{"formula": "Ce3Ir2B2N3", "sg": "I4/mmm", "xc": "DFT (r2SCAN)", "interband ε2 averaged over 800–2500 nm": 18}
{"formula": "TaNi3", "sg": "P21/m", "xc": "DFT (r2SCAN)", "interband ε2 averaged over 800–2500 nm": 34}
{"formula": "TaW₄Ir₅", "sg": "P4/mmm, tetragonal", "xc": "DFT (r2SCAN)", "interband ε2 averaged over 800–2500 nm": 18}
{"formula": "Y5Zn4Al", "sg": "P4/mmm", "xc": "DFT (r2SCAN)", "interband ε2 averaged over 800–2500 nm": 15}
{"formula": "HfIrPt2", "sg": "P4/mmm", "xc": "DFT (r2SCAN)", "interband ε2 averaged over 800–2500 nm": 23}
{"formula": "TaPd₅Pt₆", "sg": "Immm, orthorhombic", "xc": "DFT (r2SCAN)", "interband ε2 averaged over 800–2500 nm": 69}
{"formula": "Li₃La₂AlSn₄", "sg": "P4̄m2, tetragonal", "xc": "DFT (r2SCAN)", "interband ε2 averaged over 800–2500 nm": 20}
{"formula": "Zr2NbSn", "sg": "P4/mmm", "xc": "DFT (r2SCAN)", "interband ε2 averaged over 800–2500 nm": 36}
{"formula": "Ta₃AuC₂", "sg": "P6₃/mmc, hexagonal", "xc": "DFT (r2SCAN)", "interband ε2 averaged over 800–2500 nm": 50}
{"formula": "Sc₂Ni₃Si₄", "sg": "Cmce, orthorhombic", "xc": "DFT (r2SCAN)", "interband ε2 averaged over 800–2500 nm": 36}
{"formula": "NbVMo", "sg": "Imma, orthorhombic", "xc": "DFT (r2SCAN)", "interband ε2 averaged over 800–2500 nm": 40}
{"formula": "Hf3Pd2PtAl3", "sg": "P-6", "xc": "DFT (r2SCAN)", "interband ε2 averaged over 800–2500 nm": 31}